DFT results

We ran r²SCAN+U, scaled to measurement on orthorhombic ZnCaSrF₆ in Cmc2₁, no. 36 (ion: Mn2+, site: Ca) and found that its r2SCAN+U-derived photon energy of Mn(II) emission is 2.32 eV.
When rhombohedral SnZnF₆ in R3̄, no. 148 is calculated with r²SCAN+U, scaled to measurement, the r2SCAN+U-derived photon energy of Mn(II) emission is 2.20 eV.
We ran r²SCAN+U, scaled to measurement on orthorhombic ZnCdSrF₆ in Aea2, no. 41 and found that its r2SCAN+U-derived photon energy of Mn(II) emission is 2.15 eV.
We ran r²SCAN+U, scaled to measurement on hardystonite (ZnCa₂Si₂O₇) and found that its r2SCAN+U-derived photon energy of Mn(II) emission is 2.42 eV.
When rhombohedral Cd₃Zn₃B₄O₁₂ in R3, no. 146 (ion: Mn2+, site: Cd) is calculated with r²SCAN+U, scaled to measurement, the r2SCAN+U-derived photon energy of Mn(II) emission is 1.95 eV.
When smithsonite (ZnCO₃) in R3̄c, no. 167 is calculated with r²SCAN+U, scaled to measurement, the r2SCAN+U-derived photon energy of Mn(II) emission is 1.87 eV.
When monoclinic Al₂MgCl₈ in C2/c, no. 15 is calculated with r²SCAN+U, scaled to measurement, the r2SCAN+U-derived photon energy of Mn(II) emission is 2.02 eV.